DFT results

Compound & Space group & Method & Result \\
\hline
Ag5Zn & P-6m2 & mBEEF & DOS within ~0.2 eV of E$_F$ 0.283 states/eV per atom \\
Au6As2O6SeS & R3 & MACE-MPA-0 (machine-learned potential) & B$_0$ 27 GPa \\